Computed values

At the DFT (PBEsol) level, stishovite (SiO2) (remark: doubtful) shows a relative energy vs. the P3221 polymorph of 59.09 meV per atom.
At the PET-OMat-S (machine-learned potential) level, alpha-PbO2-type GeO2 (space group No. 60) shows a relative energy vs. the P3221 polymorph of 38.17 meV per atom.